crystal, space group, system, method, remark, result
MoFeGa, I4mm, uniaxial strain ε = +1.2% along [001], DFT (PBEsol), doubtful, lattice constant a 2.822 Å; lattice constant c 9.785 Å; density 9.443 g/cm³; mean distance to the nearest neighbour 2.497 Å; shortest distance from Ga to its first shell of neighbours 2.478 Å; longest distance from Ga to its first shell of neighbours 3.031 Å
3R-MoSSe, R3m, +2% biaxial strain in the (0001) plane, PBE+D3(BJ), -, lattice constant a 3.281 Å; lattice constant c 18.25 Å; density 6.059 g/cm³; mean distance to the nearest neighbour 2.459 Å; shortest distance from Mo to its first shell of neighbours 2.420 Å; longest distance from Mo to its first shell of neighbours 2.537 Å
Sc3InGa2N6, C2, -, DFT (r2SCAN), -, lattice constant a 5.469 Å; lattice constant b 9.401 Å; lattice constant c 5.464 Å; density 5.938 g/cm³; mean distance to the nearest neighbour 2.182 Å
WMo3, P2/m, +1.5% biaxial strain in the (001) plane, DFT (PBEsol), -, lattice constant a 2.761 Å; lattice constant b 4.505 Å; lattice constant c 5.139 Å; density 12.46 g/cm³; mean distance to the nearest neighbour 2.685 Å; shortest distance from W to its first shell of neighbours 2.688 Å
Li2Mn2CoO8, C2/m, biaxially strained by -2% in the (001) plane, DFT (PBEsol), doubtful, lattice constant a 9.455 Å; lattice constant b 5.484 Å; lattice constant c 5.972 Å; density 4.047 g/cm³; mean distance to the nearest neighbour 1.843 Å; shortest distance from O to its first shell of neighbours 1.815 Å
Ni2AlAs, Pmc21, +1% biaxial strain in the (100) plane, DFT (PBEsol), -, lattice constant a 3.522 Å; lattice constant b 5.624 Å; lattice constant c 5.304 Å; density 6.932 g/cm³; mean distance to the nearest neighbour 2.341 Å; shortest distance from Al to its first shell of neighbours 2.376 Å
AlVSe4, Cmmm, P = 5 GPa, DFT (LDA), -, lattice constant a 8.082 Å; lattice constant b 8.309 Å; lattice constant c 3.458 Å; density 5.631 g/cm³; mean distance to the nearest neighbour 2.393 Å; mean distance from the Al site to its 6 nearest neighbours 2.425 Å
VSn3S7Se, P3m1, biaxially strained by -1% in the (0001) plane, rev-vdW-DF2, -, lattice constant a 3.586 Å; lattice constant c 23.62 Å; density 4.485 g/cm³; mean distance to the nearest neighbour 2.544 Å; shortest distance from Sn to its first shell of neighbours 2.567 Å; longest distance from Sn to its first shell of neighbours 2.675 Å